monoclinic ordered Hf₀.₅Ti₀.₅O₂ (#11) was studied in DFT-PBE, where its effective mass of electrons equals 1.45 m₀.

Within DFT-PBEsol, monoclinic ZnMnS₂ (#8) ((001) in-plane biaxial strain of -0.75%) (remark: doubtful) is found to have an effective mass of electrons of 2.14 m₀.

Within DFT-PBEsol, orthorhombic TaScO₄ (#65) (remark: doubtful) is found to have an effective mass of electrons of 0.83 m₀.

monoclinic ordered Ge₀.₇₅Si₀.₂₅O₂ (#12) (-0.8% axial strain in the [001] direction) was studied in GLLB-SC, where its effective mass of electrons equals 0.34 m₀.